PBEsol + a wind-force scattering model gives the vacancy-mediated Rh self-diffusion jump in Rh2Si in Pnma, orthorhombic (2.8 Å jump with fractional vector -0.18, -0.5, -0.23, from the 4c Rh site whose nearest neighbor is Si at 2.47 Å to the 4c Rh site whose nearest neighbor is Si at 2.39 Å) (remark: the same calculation in r2SCAN missed its lab check; its sign is often wrong in transition metals) an electron-wind coefficient K, the wind's effective charge times the resistivity (negative if pushed along the electron flow) (current along the jump) of -59 μΩ cm. DFT (r2SCAN) gives interstitial Rh in alpha-Al2O3 in R-3c (net spin 0 μB at charge +3 and 1 μB at charge +2, in a metastable form at charge +3) (remark: such values missed their lab check) an emission width at 0 K (electron capture at charge +3) of 0.80 eV and an emission width at 0 K (hole capture at charge +2) of 0.78 eV. r²SCAN+rVV10 gives an N atom (bonded to 3 H, and to Hf of the surface; donating an H bond to O) of intact adsorbed NH3 on bare monoclinic HfO2(-111) (coverage 0.76 per nm²) a shortest bond length N-H of 1.01 Å, a longest bond length N-H of 1.03 Å, a bond length N-Hf (to the surface) of 2.34 Å, a hydrogen-bond length from H to its acceptor (donated to O) of 2.21 Å and a height above the adsorbate-free surface's top heavy atom of 1.2 Å. rev-vdW-DF2 gives an ordered monolayer of the phosphonic acid C12H27O3P (R-PO(OH)2 → RPO3* + H2, R = dodecyl) on bare (0001)-oriented cobalt surface (3.81 molecules per nm², 1 per cell) (remark: this kind of calculation missed its lab check; such tilts were far too large) a tilt of the tails from the surface normal of 45 degrees. optB88-vdW//PBE0-D3(BJ) gives the gas-phase reaction Al(dmap)I2 → Al(CH3N(CH2)CH3)I2 + CH3CHO (dmap: 1-dimethylamino-2-propoxide) (remark: not checked against measurements) a reaction enthalpy at 298 K of 250.5 kJ/mol. r²SCAN-D4/SMD//B3LYP-D4 with no outer waters predicts that the aqueous equilibrium [MoO4]²⁻ + C2H5NO2 ⇌ [MoO3(C2H3NO2)]²⁻ + H2O (ligand, in any protonation state: acetohydroxamate) (remark: not checked against measurements, and ωB97M-V/SMD's mean absolute error on binding constants is 8.1 log units) has a log10 of the equilibrium constant at 25 °C of 1.1. rev-vdW-DF2 predicts that the band of the antisymmetric N-H stretch of hydrogen-bonded NH2 bonded to Si (one mode per cell) at the reacting site before the step N-MoF5* + NH3 → N-MoF4(NH2)* + HF (earlier: MoF6 binds at N-H and loses F as HF; one surface proton had also moved) on (0001) surface of β-Si3N4 bearing 6.0 NH2 and 6.0 NH per square nanometer (1.5 nm² cell) has a mean length of the stretching bonds of 1.022 Å. DFT (r2SCAN) predicts that the H-Si pair (H_i–Si_Hf) in HfZrO4 (HZO) in Pc, monoclinic (polar orthorhombic phase, Hf and Zr in alternate (001) planes, charge -1, C1 symmetry, atom: the defect's Si, with 1 H and 3 O as neighbours) has a single-atom (Einstein) wavenumber (stiffest axis, with all other atoms held) of 679 cm-1, a single-atom (Einstein) wavenumber (middle axis, with all other atoms held) of 617 cm-1 and a single-atom (Einstein) wavenumber (softest axis, with all other atoms held) of 577 cm-1. ωB97M-V//PBE0-D3(BJ) predicts that the gas-phase reaction Al(CH3)2F → Al(CH3)2 + F (remark: not checked against measurements) has a reaction enthalpy at 298 K of 675.6 kJ/mol. r²SCAN+rVV10 on rescaled rev-vdW-DF2 geometries gives substitutional Mo at the Si site 0.6 Å below the Co/Si-terminated CoSi(100) surface (remark: the same calculation in rev-vdW-DF2 missed its lab check on pure metals; the slab may have a lower magnetic state) a segregation energy (from the like site 4.4 Å deep, negative if this site is favored) of -0.57 eV. optB88-vdW//rev-vdW-DF2 predicts that the elementary step SiHCl3* → SiCl3* + H* on the Si termination of tetragonal MoSi2(112) at 12.1 nm⁻² O precoverage (1.24 nm² cell) (remark: the same calculation in rev-vdW-DF2 missed its lab check on clean surfaces' barriers; the layer has a lower arrangement that the search missed; the surface itself rearranges; may include a further rebuilding of the surface; only an estimate, as no saddle converged; it binds differently on the clean surface) has an energy of the transition state less that on the clean surface, both relative to the gas of 0.24 eV. RPBE gives an isolated Ti adatom on clean β-Mo2N(001) (unreacted with the surface) (remark: the same calculation in r2SCAN+rVV10 missed its lab check) a binding energy against the free atom (positive if bound) of 3.84 eV.